DFT results

crystal & space group & case & theory & remark & result \\
\hline
Ag4Zn3Al2 & P-1 & interstitial Ne & r2SCAN & with one Zn atom pushed out of its site & volume occupied by a single inserted Ne atom 32.6 Å³ \\
molybdenum silicide Mo$_{3}$Si$_{4}$ & I4/mmm, No. 139 & Ne interstitial (Ne$_{\mathrm{i}}$) & r2SCAN & - & volume occupied by a single inserted Ne atom 20.9 Å³; M$_{tot}$(host cell + one Ne atom) − M$_{tot}$(host cell) 0.00 μ_B \\
MnP-type PdGe & Pnma, No. 62 & Ne interstitial (Ne$_{\mathrm{i}}$) & r2SCAN & - & volume occupied by a single inserted Ne atom 21.9 Å³; M$_{tot}$(host cell + one Ne atom) − M$_{tot}$(host cell) 0.00 μ_B \\
nickel palladium arsenide Ni$_{8}$Pd$_{3}$As$_{4}$ & Fm-3m, No. 225 & Ne interstitial (Ne$_{\mathrm{i}}$) & r2SCAN & - & volume occupied by a single inserted Ne atom 14.8 Å³; M$_{tot}$(host cell + one Ne atom) − M$_{tot}$(host cell) 0.00 μ_B \\
palladium telluride Pd$_{2}$Te & Pnma, No. 62 & Ne interstitial (Ne$_{\mathrm{i}}$) & r2SCAN & - & volume occupied by a single inserted Ne atom 16.3 Å³; M$_{tot}$(host cell + one Ne atom) − M$_{tot}$(host cell) 0.00 μ_B \\